With r²SCAN, we obtain for Cu1 O2 Sr1 in Cmmm a volume per atom of 13 Å³ per atom. Calculations on the (0001) surface plane of Ca3 Mg4 in P6_3/m (10.9 Å thick film) with GGA-PBEsol yield an E_surf of 0.6 J m-2.